InGaZnO4 (amorphous, low density, 4.75 g/cm³), O atom (bonded to 3 In at 2.06 to 2.12 Å), pristine, quenched model 1 / r2SCAN (remark: such values missed their lab check; a learned potential made the glass) / ¹⁷O quadrupole coupling constant (C_Q): 3.82 MHz / quadrupole asymmetry parameter η: 0.65